When In-substituted 4H-SiC (P63mc, 6.25% of C atoms replaced, dopant density 3.0×10²¹ cm⁻³) (periodic array of neutral dopants, site beside 4 Si (hexagonal), at the undoped r2SCAN lattice, site symmetry 3m, no spin-orbit coupling) is calculated with r2SCAN (remark: not checked against measurements; another form is close in energy, and other methods may prefer it), the theoretical mean energy of the In p level in the gap (above the valence band edge) is 1.96 eV, the theoretical bottom of the In p level in the gap (above the valence band edge) is 1.31 eV, the theoretical top of the In p level in the gap (above the valence band edge) is 2.57 eV, the filling of the In p level in the gap is 83 % and the share on In of the In p level in the gap is 33 %.